| Crystal | Symmetry | Method | Cell length a [Å] | Lattice parameter b [Å] | Lattice constant c [Å] | D$_{calc}$ [g/cm^3] | avg. NN distance r$_{NN}$ [Å] | ∠(a, c) of the conventional cell [°] |
|---|---|---|---|---|---|---|---|---|
| Sb2STe2 | Cm | r2SCAN+D3(BJ) | 15.04 | 4.097 | 9.836 | 5.842 | 2.710 | 95.39 |